{"formula": "amorphous InGaZnO4 of low density (5.53 g/cm³)", "case": "Zn atom (bonded to 5 O; 3.89 Å from the defect) at an O vacancy (charge 0; the missing O was bonded to 2 In, 1 Ga and 1 Zn; nearest metals Zn at 1.5 Å, Ga at 1.6 Å, In at 2.3 Å, In at 2.6 Å and Zn at 3.8 Å)", "xc": "HSE06 on r²SCAN geometries", "remark": "such values missed their lab check; a learned potential made the glass", "quadrupole coupling C_Q of ⁶⁷Zn [MHz]": -20.3}